{"compound": "SrHOBr", "space_group": "No. 12", "system": "(010) slab, 10.6 Å film", "method": "HISS", "calculated smallest direct gap [eV]": 6.080}
{"compound": "D019 Fe3Ge", "system": "Ni_Fe defect, 1 in 18", "method": "AM05", "density of states within about 0.4 eV of the Fermi level [states/eV per atom]": 0.894, "spin polarisation near the Fermi level [%]": -29.82, "net spin moment of the cell [μB]": 35.37, "largest spin moment on one atom [μB]": 2.117}